First-principles data

* B2 FeCo (Pm-3m), (110) surface, 4.0 Å film: PBEsol surface formation energy 2.60 J/m²